GGA-PBEsol gives α-trisilicon tetranitride in P31c (-0.8% uniaxial strain along [0001]) an electron effective mass of 0.68 m_e. Measurements on Si3N4 (amorphous) find an electron mass of 0.5 m_e (film, approximate value).
PBE+D3(BJ) predicts that arsenic(III) selenide (As₂Se₃) in R3̄m has a computed band gap of 0.17 eV. Measurements on As2Se3 (amorphous) find an optical gap of 1.75 eV (approximate).
MACE-MPA-0 (machine-learned potential) gives RbYSn₂O₆ in I4̄2m a lowest optical phonon at the zone centre (negative if imaginary) of -166.9 cm⁻¹.
PBE+D3(BJ) predicts that ordered W₀.₅Mo₀.₅S₂ in P6̄m2 has a volume of 17.3 Å³/atom.
GGA-PBE predicts that MgZn₅O₆ in Cm has a hole mass (harmonic mean over directions) of 0.602 m_e.
PET-OMat-S (machine-learned potential) gives RuCoNiAl₆ in P3̄m1 (P-3m1 order with 33% unlike pairs) a volume of 15.7 Å³/atom.
PET-OMat-S (machine-learned potential) gives SnGeHf₂O₈ in Cmm2 (at 8 GPa) a volume of 11.5 Å³/atom.
GGA-PBEsol predicts that a free-standing 2D crystal of Bi₃SbTe₆ (+2.4% biaxial strain in its plane) has an energy relative to the unstrained cell of 7.647 meV/atom and a mean in-plane stress, positive in tension of 1.588 N/m.